With r2SCAN meta-GGA, we obtain for ScTi₂N₃ [P3̄m1, no. 164] a fully quasi-harmonic mean linear thermal expansivity at T = 300 K computed with r2SCAN of 7.4 ×10⁻⁶ K⁻¹ and a fraction of the positive contribution to thermal expansion canceled by modes with negative Grüneisen parameters at 300 K (r2SCAN) of 0.00 %.

With r2SCAN meta-GGA, we obtain for titanium monoxide [P6̄2m, no. 189] a fully quasi-harmonic mean linear thermal expansivity at T = 300 K computed with r2SCAN of 6.9 ×10⁻⁶ K⁻¹ and a fraction of the positive contribution to thermal expansion canceled by modes with negative Grüneisen parameters at 300 K (r2SCAN) of 0.00 %. Experiment gives TiO (phase not stated) a linear thermal expansion coefficient of 9.01 10⁻⁶/K (273 to 1073 K).